[optB86b-vdW] Ni5Fe2Cr (space group I4/mmm) (remark: doubtful: it includes the strain energy of another functional's geometry): ΔE_f = -0.01 eV/atom
[DFT-PBEsol] K4LiCuAsBi (space group Cm): ΔE_f = -0.35 eV/atom
[DFT (LDA)] 2H-NbS2 (remark: doubtful: it includes the strain energy of another functional's geometry): ΔE_f = -1.34 eV/atom; vs lab value: NbS2 (phase not stated): formation enthalpy -356 kJ/mol, or -1.23 eV/atom (298.15 K)
[DFT (r2SCAN)] Pt2YGe2 (space group P4/nmm) (remark: doubtful: it includes the strain energy of another functional's geometry): ΔE_f = -0.95 eV/atom
[SevenNet-l3i5 (machine-learned potential)] Co2Fe5Pd3 (space group P2/m): ΔE_f = -0.11 eV/atom
[DFT (r2SCAN)] MgPb3S4 (space group P4/mmm): ΔE_f = -0.85 eV/atom
[DFT-PBEsol] Sc5Sb3S (space group P63/mcm): ΔE_f = -1.23 eV/atom
[DFT (r2SCAN)] BiAuCa (space group P4/nmm): ΔE_f = -0.67 eV/atom
[RPA@PBEsol] AlB2-type CrB2 (space group P6/mmm) (remark: doubtful: it includes the strain energy of another functional's geometry): ΔE_f = -0.31 eV/atom; vs lab value: formation enthalpy -31 kcal/mol, or -0.448 eV/atom (C32, hexagonal)
[WC] TiNb3N3 (space group Immm) (remark: doubtful: it includes the strain energy of another functional's geometry): ΔE_f = -1.45 eV/atom
[SCAN] ZrU2 (space group P6/mmm) (remark: doubtful: it includes the strain energy of another functional's geometry): ΔE_f = 0.15 eV/atom
[DFT-PBEsol] CdK2Rb2P2 (space group R-3m): ΔE_f = -0.31 eV/atom